With DFT (r2SCAN), we obtain for PdCu2Zn [I-4m2, #119] a states at the Fermi level of 0.25 per eV per atom. With hybrid DFT (HSE06), we obtain for C8H12N2O4S2Zn [P21] a calculated band gap of 5.39 eV. With r2SCAN+rVV10, we obtain for Ba2InAlTe5 [Cmc21] an electrons per atom (filled shells, Ba 5p) of 6.0, a band centre from the valence band top (filled shells, Ba 5p) of -12.88 eV, an electrons per atom (filled shells, In 5s) of 1.1, a band centre from the valence band top (filled shells, In 5s) of -5.48 eV, an electrons per atom (filled shells, In 5p) of 1.7 and an electrons per atom (filled shells, Al 3p) of 1.8. With DFT (r2SCAN), we obtain for Ni4Ir2GaSi [P-4m2, #115] a width of hyperbolic range of 0.00 eV and a mean interband ε2 from 800 to 2500 nm of 38. Calculations on ZrAu6Al2 [P-3m1, #164] with DFT (r2SCAN) yield a volume of 17.8 Å³/atom. With r2SCAN+rVV10, we obtain for diantimony tritelluride (Sb2Te3) [P-3m1, #164] an elastic constant (C11) of 67.8 GPa, an elastic constant (C12) of 21.1 GPa, an elastic constant (C13) of 15.9 GPa, an elastic constant (C33) of 39.1 GPa, an elastic constant (C44) of 10.9 GPa and an elastic constant (C14) of -1.5 GPa. With r2SCAN+rVV10, we obtain for C16H13NO3 [P21, #4] an energy above hull of 186 meV/atom, a cohesive energy of 5.25 eV/atom and a density of 1.50 g/cm³. Calculations on Mg5NiPt4 [P4/mmm, #123] with DFT (r2SCAN) yield a states at the Fermi level of 0.22 per eV per atom. With DFT (r2SCAN), we obtain for SrZnPF [P4/nmm] a bulk modulus of 66 GPa. With DFT (r2SCAN), we obtain for HfFe4Zn [F-43m, #216] a states at the Fermi level per eV per atom of its element (Hf 5d) of 1.09, a states at the Fermi level per eV per atom of its element (Fe 3d) of 1.31 and a states at the Fermi level per eV per atom of its element (Zn 3d) of 0.045. Calculations on C30H20Cl2 [P-1, #2] with r2SCAN+rVV10 yield a mean Bader basin volume (C) of 10.8 Å³, a mean Bader basin volume (H) of 6.3 Å³ and a mean Bader basin volume (Cl) of 30.3 Å³. With hybrid DFT (HSE06), we obtain for Sr4RhTaO8 [Cmmm, #65] a calculated band gap of 3.51 eV.